r2SCAN run on MoNiB (P2_1/m) finished: mean interband ε2 from 800 to 2500 nm = 45
r2SCAN run on LuScNi4 (F-43m) finished: electrons per atom (filled shells, Ni 3d) = 8.8, band centre from the Fermi level (filled shells, Ni 3d) = -2.05 eV
r2SCAN run on Ca2Pt7AlAs3 (I-4m2) finished: nearest neighbours (Pt–As) = 2.38 Å, nearest neighbours (Pt–Al) = 2.75 Å, nearest neighbours (Pt–Pt) = 2.75 Å, nearest neighbours (Ca–Pt) = 3.07 Å
r2SCAN+rVV10 run on C7H13N3O3 (P-1) finished: energy above hull = 117 meV/atom, cohesive energy = 4.53 eV/atom, density = 1.51 g/cm³
r2SCAN run on Mg3NbPd4 (P4/mmm) finished: interband ε2 (3 eV) = 10, interband ε2 (5 eV) = 6.8
r2SCAN run on LaZn2GaGe (Imm2) finished: bulk modulus = 79 GPa
r2SCAN run on YPO4 (Cmcm) finished: electrons per atom (filled shells, Y 4d) = 1.1, band centre from the valence band top (filled shells, Y 4d) = -3.36 eV, electrons per atom (filled shells, P 3p) = 1.0, band centre from the valence band top (filled shells, P 3p) = -5.08 eV, electrons per atom (filled shells, O 2p) = 5.0, band centre from the valence band top (filled shells, O 2p) = -2.74 eV
r2SCAN run on NiAuZn (I4mm) finished: states at the Fermi level = 0.37 per eV per atom
r2SCAN run on La2Cu3AgGe4 (P-4m2) finished: unscreened plasma energy of free electrons = 4.19 eV, least unscreened plasma energy over polarisations = 3.49 eV, lowest plasmon = 14.24 eV, sunlight absorbed by an opaque piece = 42 %, daylight through a 10 nm film = 25 %, width of hyperbolic range = 0.00 eV
r2SCAN run on Na3GaP2 (Ibam) finished: volume = 22.6 Å³/atom
r2SCAN run on CdGe2O5 (P-1) finished: elastic constant (C11) = 256 GPa, elastic constant (C12) = 110 GPa, elastic constant (C13) = 101 GPa, elastic constant (C22) = 245 GPa, elastic constant (C23) = 104 GPa, elastic constant (C33) = 280 GPa
r2SCAN+rVV10 run on C9H8CuN4O3 (P-1) finished: hole mass (along a) = 4.4 m_e